Calculated properties

| crystal | system | theory | remark | result |
|---|---|---|---|---|
| Σ11 (441)/(-2-25) ATGB (tilt axis [1-10]) in fcc-Ir | - | RPBE | not checked against measurements | work of separation 3.77 J/m² |
| (211) twin grain boundary in C11b MoSi$_{2}$ | - | RPBE | not checked against measurements | work of separation 2.77 J/m² |
| the bcc W(110) / 3.5 H atoms per nm² / bcc W(110) junction | listed from the bottom up, close-packed rows parallel | DFT-r2SCAN | this method missed its lab check; an idealized interface | work of separation (at the weakest cut) 6.10 J/m² |
| Cu-Cu contact between fcc (111) faces with interfacial H at 12 at/nm² | stack order bottom → top, close-packed atomic rows parallel, both electrodes aligned | DFT-PBEsol | the same calculation in r2SCAN missed its lab check; an idealized interface | work of separation (at the weakest cut) 2.08 J/m² |
| asymmetric Σ3 [1-10] tilt boundary in NaCl-type TiN with (771) of one grain facing (113) of the other | - | RPBE | not checked against measurements; the cut leaves faces that lie above the crystal's plain ones | work of separation 3.46 J/m² |
| Σ29 (520)[001] symmetrical tilt grain boundary in face-centered cubic rhodium | - | RPBE | not checked against measurements | work of separation 3.11 J/m² |
| the Σ15 (5-12)[11-2] symmetric tilt grain boundary in CsCl-type NiAl | - | DFT-PBEsol | not checked against measurements | work of separation 3.62 J/m² |
| Σ29 (423)[11-2] symmetrical tilt grain boundary in face-centered cubic silver | - | RPBE | not checked against measurements | work of separation 0.86 J/m² |
| (212) twin boundary of monoclinic HfO$_{2}$ | - | DFT-PBEsol | not checked against measurements | work of separation 1.57 J/m² |
| (111) twin boundary of monoclinic ZrO$_{2}$ | - | DFT-r2SCAN | not checked against measurements | work of separation 1.72 J/m² |
| Sigma-3 (11 11 -7)/(-1 -1 17)[1-10] asymmetric tilt grain boundary in face-centered cubic Al | - | DFT-PBEsol | not checked against measurements; a lower structure may exist | work of separation 1.85 J/m² |
| Σ75 (7-51)[11-2] symmetric tilt grain boundary in diamond-cubic C | - | DFT-r2SCAN | not checked against measurements | work of separation 8.46 J/m² |
| the (120) twin boundary in MnP-type NiSi | - | DFT-r2SCAN | not checked against measurements | work of separation 3.00 J/m² |
| (30-32)[1-210] symmetric tilt grain boundary in AlB2-type TiB2 | - | DFT-r2SCAN | not checked against measurements; the cut leaves faces that lie above the crystal's plain ones | work of separation 6.52 J/m² |
| (22-43)[1-100] symmetric tilt grain boundary in hcp Hf | - | DFT-PBEsol | not checked against measurements | work of separation 3.45 J/m² |
| (120) twin boundary of TiSi$_{2}$ in its C54 structure | a, b, c in order of increasing length | DFT-r2SCAN | not checked against measurements; a lower structure may exist | work of separation 2.85 J/m² |